- orthorhombic CoNiGeSi (110) in Pmm2, 4.4 Å thick: PET-OMat-S (machine-learned potential) (remark: doubtful) E_surf 0.94 J/m²
- orthorhombic NaNO2 (100) in Imm2, 5.3 Å thick: SevenNet-0 (machine-learned potential) E_surf 0.24 J/m²
- tetragonal Mo5As4 (110) in I4/m, 20.3 Å thick: r2SCAN (remark: doubtful: it includes the strain energy of another functional's geometry) E_surf 1.06 J/m²
- rhombohedral HfNbW2C3 (11-20) in R3m, 4.7 Å thick: PET-OMat-S (machine-learned potential) E_surf 2.77 J/m²
- cubic Nb3Sn (111) in Pm-3m, 4.8 Å thick: PBE E_surf 1.62 J/m²
- Ta2O5 in Cmmm, (010) surface, 6.5 Å film: PBEsol E_surf 0.78 J/m²
- zincblende HgSe (110), 17.4 Å thick: r2SCAN E_surf 0.18 J/m²
- CdHgSTe in P3m1, (11-20) surface, 6.6 Å film: PBE (remark: doubtful: it includes the strain energy of another functional's geometry) E_surf 0.12 J/m²
- orthorhombic NbMo (010) in Cmmm, 9.1 Å thick: PBE (remark: doubtful: it includes the strain energy of another functional's geometry) E_surf 2.51 J/m²
- tetragonal Au2Cu2InSn (100) in I4mm, 8.0 Å thick: LDA (remark: doubtful: it includes the strain energy of another functional's geometry) E_surf 1.14 J/m²
- AgGaSeTe in P3m1, (11-20) surface, 5.8 Å film: PET-OMAD-S (machine-learned potential) (remark: doubtful: the cells may differ in a second way, such as a distortion that only some of them made, so their differences needn't come from the stated change) E_surf -0.02 J/m²
- monoclinic PtNiGeSi (010) in P21/m, 5.4 Å thick: PBEsol (remark: doubtful: it includes the strain energy of another functional's geometry) E_surf 1.60 J/m²